When the reaction C4H10O3P* + H* → BuPO3H2 at a full inhibitor layer of butylphosphonic acid (bound by BuPO3H2 + OH* → PC4H10O3* + H2O; 5.4 per nm²) on a-Al₂O₃ slab with 7.2 surface OH per nm² (surface cell area 1.11 nm²) is calculated with r2SCAN+rVV10 (remark: one patch of a glass that a learned potential made; the slab has a lower form), the net Bader charge of the reacting Al atom at the TS is 2.62 e and the net Bader charge of the reacting H atom at the TS is 0.65 e.